Computed values

HgRb4Br7 (C2/m) by r²SCAN+rVV10 → computed energy gap 0.00 eV
V2CoCuO7 (P1) by r²SCAN+U → Curie point Tc 38 K, magnetic transition temperature from mean-field theory (MFT) 71 K, Weiss temperature -48 K, bandwidth of spin-wave excitations 38 meV, spin-wave stiffness constant D 62 meV Å², exchange stiffness constant 0.38 pJ/m
PaNp2O6 (Immm) by r²SCAN+U → occupation n_5f per Np atom 3.9, band center ε_5f − EF of occupied Np states -1.51 eV, occupation n_2p per O atom 4.7, band center ε_2p − EF of occupied O states -4.85 eV
CaSr2SbO6 (C2/m) by r2SCAN → resistivity × MFP, worst axis 63.0 ×10⁻¹⁶ Ω m², spin polarization of the current -100 %